{"formula": "glassy tin aluminum oxide (Sn0.72Al0.28O1.86)", "xc": "r²SCAN+rVV10", "remark": "a learned potential made the glass; this method failed its lab check; its conductivities tend to be low", "Allen-Feldman thermal conductivity at 300 K [W/(m K)]": 0.842, "thermal diffusivity at 300 K [mm²/s]": 0.341}
{"formula": "glassy SiCaON (33.6 at.% Si, 9.5 at.% Ca, 17.1 at.% O and 39.8 at.% N)", "xc": "r²SCAN with HSE06's shift", "remark": "a learned potential made the glass", "calculated Tauc gap [eV]": 4.814, "refractive index at 633 nm": 1.902}